formula; symmetry; system; method; remark; result
orthorhombic ZrSi2; Cmcm; unsupported 0.99-nm-thick nanosheet with (010) faces, made, 6 atomic layers, both faces Si-terminated and cut 2.14 Å above the next Zr layer, 300 K, current along [100]; RPBE on rescaled r2SCAN geometries; not checked against measurements; "G_ball/W (ΔEF = -0.2 eV) 11.2 G₀/nm; G_ball/W (ΔEF = -0.1 eV) 11.4 G₀/nm; G_ball/W (ΔEF = +0.1 eV) 10.4 G₀/nm; G_ball/W (ΔEF = +0.2 eV) 8.90 G₀/nm"
cubic Ni; Fm-3m; unsupported 1-nm-thick nanosheet with (111) faces, made, 5 atomic layers, 300 K, current along [1-21]; r2SCAN on rescaled PBEsol geometries; not checked against measurements; "G_ball/W (ΔEF = -0.2 eV) 17.4 G₀/nm; G_ball/W (ΔEF = -0.1 eV) 18.0 G₀/nm; G_ball/W (ΔEF = +0.1 eV) 18.6 G₀/nm; G_ball/W (ΔEF = +0.2 eV) 18.8 G₀/nm"
Pd2Al3; P-3m1; free-standing 1.05 nm thick (11-20) film, 5 atomic layers, 300 K, current along [1-100]; PBEsol + non-self-consistent spin-orbit coupling on rescaled r2SCAN geometries; not checked against measurements; "G_ball/W (ΔEF = -0.2 eV) 7.79 G₀/nm; G_ball/W (ΔEF = -0.1 eV) 7.07 G₀/nm; G_ball/W (ΔEF = +0.1 eV) 5.93 G₀/nm; G_ball/W (ΔEF = +0.2 eV) 5.74 G₀/nm"
Os2Al3; I4/mmm; free-standing 1.1 nm thick (110) film, 5 atomic layers, 300 K, current along [1-1-1]; r²SCAN; not checked against measurements; "G_ball/W (ΔEF = -0.2 eV) 5.84 G₀/nm; G_ball/W (ΔEF = -0.1 eV) 6.93 G₀/nm; G_ball/W (ΔEF = +0.1 eV) 5.74 G₀/nm; G_ball/W (ΔEF = +0.2 eV) 5.07 G₀/nm"
trigonal Ta2N; P-3m1; unsupported 0.44-nm-thick nanosheet with (10-10) faces, made, 5 atomic layers, both faces Ta-terminated and cut 0.89 Å above the next Ta layer, 300 K, current along [0001]; RPBE on rescaled r2SCAN geometries; not checked against measurements; "G_ball/W (ΔEF = -0.2 eV) 5.24 G₀/nm; G_ball/W (ΔEF = -0.1 eV) 5.26 G₀/nm; G_ball/W (ΔEF = +0.1 eV) 5.76 G₀/nm; G_ball/W (ΔEF = +0.2 eV) 4.76 G₀/nm"
cubic CoSi2; Fm-3m; unsupported 1.13-nm-thick nanosheet with (110) faces, made, 6 atomic layers, with 5 Cl atoms/nm² adsorbed in an ordered layer on the top face, 300 K, current along [1-10]; RPBE on rescaled r2SCAN geometries; not checked against measurements; "conductance per unit width in the ballistic limit 8.24 G₀/nm; area-normalized ballistic conductance 0.559 ×10¹⁵ S/m²; ballistic G/A as a fraction of the bulk value 0.714; conductivity relative to bulk at the same constant relaxation time 0.535; fraction of the adsorbate-free film's ballistic conductance along the same lattice direction 0.875"
Ta2Si; I4/mcm; free-standing 0.73 nm thick (110) film, 7 atomic layers, both faces Ta-terminated and cut 0.75 Å above the next Si layer, 300 K, current along [001]; PBEsol on rescaled r2SCAN geometries; not checked against measurements; "G_ball/W (ΔEF = -0.2 eV) 5.16 G₀/nm; G_ball/W (ΔEF = -0.1 eV) 5.41 G₀/nm; G_ball/W (ΔEF = +0.1 eV) 6.39 G₀/nm; G_ball/W (ΔEF = +0.2 eV) 6.37 G₀/nm"
hexagonal MoP; P-6m2; unsupported 0.65-nm-thick nanosheet with (11-20) faces, made, 4 atomic layers, with 5.6 N atoms/nm² adsorbed in an ordered layer on the top face, 300 K, current along [0001]; PBEsol on rescaled r2SCAN geometries; "not checked against measurements; functionals differ widely on its moments"; "conductance per unit width in the ballistic limit 5.34 G₀/nm; area-normalized ballistic conductance 0.644 ×10¹⁵ S/m²; ballistic G/A as a fraction of the bulk value 0.849; conductivity relative to bulk at the same constant relaxation time 0.289; percentage of ballistic conductance carried by majority-spin electrons 44 %; fraction of the adsorbate-free film's ballistic conductance along the same lattice direction 0.966"
hexagonal Ti; P63/mmc; unsupported 0.93-nm-thick nanosheet with (0001) faces, made, 4 atomic layers, 300 K, current along [1-100]; RPBE on rescaled r2SCAN geometries; "not checked against measurements; the relaxation wasn't fully converged; functionals differ widely on its moments"; "conductance per unit width in the ballistic limit 9.46 G₀/nm; area-normalized ballistic conductance 0.782 ×10¹⁵ S/m²; ballistic G/A as a fraction of the bulk value 1.30; conductivity relative to bulk at the same constant relaxation time 0.960; percentage of ballistic conductance carried by majority-spin electrons 49 %"
NbSi2; P6222; free-standing 1.62 nm thick (10-10) film, 23 atomic layers, both faces Si-terminated and cut 0.66 Å above the next Si layer, 300 K, current along [0001]; PBEsol + non-self-consistent spin-orbit coupling on rescaled r2SCAN geometries; not checked against measurements; "conductance per unit width in the ballistic limit 5.82 G₀/nm; area-normalized ballistic conductance 0.280 ×10¹⁵ S/m²; ballistic G/A as a fraction of the bulk value 0.797; conductivity relative to bulk at the same constant relaxation time 0.307"
Ni2Al3; P-3m1; free-standing 0.76 nm thick (10-10) film, 7 atomic layers, both faces Al-terminated, 300 K, current along [0001]; RPBE on rescaled r2SCAN geometries; not checked against measurements; "G_ball/W (ΔEF = -0.2 eV) 3.41 G₀/nm; G_ball/W (ΔEF = -0.1 eV) 3.12 G₀/nm; G_ball/W (ΔEF = +0.1 eV) 3.49 G₀/nm; G_ball/W (ΔEF = +0.2 eV) 3.72 G₀/nm"
cubic PtAl; P213; unsupported 0.73-nm-thick nanosheet with (100) faces, made, 6 atomic layers, both faces Al/Pt-terminated and cut 0.92 Å above the next Al/Pt layer, with 4.2 H atoms/nm² adsorbed in an ordered layer on the top face, 300 K, current along the more conductive in-plane <100> axis; RPBE on rescaled r2SCAN geometries; not checked against measurements; "G_ball/W (ΔEF = -0.2 eV) 5.14 G₀/nm; G_ball/W (ΔEF = -0.1 eV) 4.41 G₀/nm; G_ball/W (ΔEF = +0.1 eV) 3.62 G₀/nm; G_ball/W (ΔEF = +0.2 eV) 3.42 G₀/nm"